Simulation summary

Task: estimate the DFT (r2SCAN) result for Ag segregated at the fcc Ir Σ5 (210)[001] symmetric tilt GB (solute concentration per unit boundary area: 1.21 nm⁻²) (remark: this method missed its lab check).
Answer: lowest segregation energy E_seg,min with respect to the most stable solute site in bulk Ir (negative if bound) -1.04 eV